## carbon (C) (Fd-3m, cubic), Ru at a substitutional site, charge -1, spin 1/2, about C3v symmetry, nucleus: C with 3 C at 1.49 to 1.51 Å and 1 Ru at 1.83 Å, 1.83 Å from the atom with the most spin, mean of 3 alike
HSE06 results
isotropic ¹³C hyperfine coupling constant: -2.84 MHz
b(¹³C) (where A∥ = a + 2b): 2.09 MHz
net spin within the atom's Voronoi cell: 0.027 electrons
integrated p spin density inside the atomic PAW sphere: 0.005 electrons

## 4H-silicon carbide, substitutional Be on the C site, 4H polytype, charge +1, spin 3/2, on the quasi-cubic site of C, about C3v symmetry, nucleus: C with 4 Si at 1.87 to 1.89 Å, 3.17 Å from the atom with the most spin, mean of 3 alike
HSE06 results
remark: this charge is never the stable one
isotropic ¹³C hyperfine coupling constant: 5.05 MHz
b(¹³C) (where A∥ = a + 2b): 1.93 MHz
net spin within the atom's Voronoi cell: 0.053 electrons
s-orbital spin population in the atom's PAW sphere: 0.003 electrons
integrated p spin density inside the atomic PAW sphere: 0.030 electrons